Ni3In2Se2 in R-3m (+2% biaxial strain in the (0001) plane, other dimensions held) was studied in DFT-r2SCAN, where its mean nearest-neighbour distance equals 2.425 Å, its shortest Ni nearest-neighbour distance equals 2.272 Å and its longest center-to-vertex distance in the Ni coordination polyhedron equals 2.272 Å.

Ba2Fe2O5 in P4/mmm (spins up-down-up-down) was studied in DFT-PBEsol, where its mean nearest-neighbour distance equals 2.105 Å.

Hg2Mn4SeTe5 in Cm (fixed Cd4Hg2SeTe5 cell) was studied in DFT-r2SCAN, where its mean nearest-neighbour distance equals 2.767 Å and its ⟨d⟩ from the Mn site to its 4 NNs equals 2.789 Å.

Within r²SCAN+D3(BJ), Mo3S2Se4 in Cm (biaxially strained by +2.25% in the (001) plane, cell otherwise fixed) is found to have a mean nearest-neighbour distance of 2.459 Å, a shortest Se nearest-neighbour distance of 2.521 Å and a longest center-to-vertex distance in the Se coordination polyhedron of 2.541 Å.

MgTiZn in P4/nmm (on the lattice of MgHfZn) was studied in DFT-r2SCAN, where its mean nearest-neighbour distance equals 2.814 Å and its ⟨d⟩ from the Ti site to its 13 NNs equals 2.971 Å.

Within DFT-r2SCAN, double perovskite RuLa2LiO6 (biaxially strained by +2.4% in the (001) plane, cell otherwise fixed) is found to have a mean nearest-neighbour distance of 2.074 Å, a shortest La nearest-neighbour distance of 2.432 Å and a longest center-to-vertex distance in the La coordination polyhedron of 2.761 Å.

Within DFT-r2SCAN, Sn6SSe2Te3 in C2/m (on the lattice of Ge6SSe2Te3) is found to have a mean nearest-neighbour distance of 2.826 Å and a ⟨d⟩ from the Sn site to its 6 NNs of 2.882 Å.

Within DFT-r2SCAN, GeSe2 in C2/c (on the lattice of SiSe2) is found to have a mean nearest-neighbour distance of 2.350 Å and a ⟨d⟩ from the Ge site to its 4 NNs of 2.361 Å.